Formula  Space group  Functional  Modulus of elasticity in shear [GPa]  Young's modulus (Y) [GPa]
Hf3N4Sc  P6_3/mmc, #194  r2SCAN  183  445